DFT results

HSE06 predicts that a Sn_Ni center in NiBa3O4 [R-3c] (on 1 of 4 sublattice sites) (remark: doubtful: it includes the strain energy of another functional's geometry) has a substitution energy E_sub of 0.22 eV.
r²SCAN+SOC predicts that a Sr_Ca center in NiMgCaGe2 [I-4m2] (on 1 of 5 sublattice sites) has a substitution energy E_sub of 0.12 eV.
PET-OMat-S (machine-learned potential) predicts that Pt substituting for Au (3-fold site) in Sr3Au4Al2 [C2/m] (1 in 12) has a substitution energy E_sub of -0.56 eV.
r²SCAN predicts that a Ge_Al center in C11b AlCr2 (on 1 of 9 sublattice sites) has a substitution energy E_sub of 0.29 eV.
r²SCAN+SOC predicts that a Hf_Y center in YLaMg4 [F-43m] (on 1 of 8 sublattice sites) has a substitution energy E_sub of 1.61 eV.
HSE06 gives a Li_Mg center in Pt3Mg [Cmmm] (on 1 of 8 sublattice sites) a substitution energy E_sub of 0.60 eV.
PBEsol predicts that a Se_S center in Y8BTe4S3 [R-3m] (on 1 of 6 sublattice sites) has a substitution energy E_sub of 0.60 eV.
r²SCAN+rVV10 gives Ge substituting for Ga (site 2 of 2) in InGaSe2 [Pmm2] (1 in 8) (remark: doubtful: it includes the strain energy of another functional's geometry) a substitution energy E_sub of 1.73 eV.